compound & symmetry & method & remark & alloy formation enthalpy from the P63mc parent compounds CsSnBi and RbSnBi [meV per atom] \\
\hline
CsRbSn2Bi2 & Cm & SCAN+rVV10 & doubtful: it includes the strain energy of another functional's geometry & 2.001 \\